First-principles data

| Compound | Symmetry | Method | Calculated smallest direct gap [eV] |
|---|---|---|---|
| Bi3InS6 | P21/m | HSEsol | 1.311 |